With LDA, we obtain for ScGe2SbSe5 [P3m1] a computed smallest direct gap of 0.634 eV.